diamond C(111) with coverages θ_F = 2/3 and θ_H = 1/3 | PBEsol | E<sub>graft</sub>: 0.693 eV per site
Hf<sub>3</sub>Cu<sub>3</sub>Sn<sub>3</sub>Sb (hafnium copper tin antimonide) (R3c), (10-10) facet | r2SCAN | surface energy σ: 1.24 J m-2
SnS, doped with 10^18.56 cm⁻³ Na, grown at 700 °C with anion share 1 | VASP (PBEsol with hybrid band edges) | log10 hole carrier concentration (cm-3): 19.88 | acceptor binding energy: 0.00140 eV | dopant supersaturation: -0.587 eV
NiAsP (P21/c) | r2SCAN | ρ: 6.08 g/cc | formation energy with respect to competing phases: 17 meV/atom | E<sub>coh</sub>: 3.98 eV per atom | electronic density of states at the Fermi level N(E<sub>F</sub>): 0.30 per eV per atom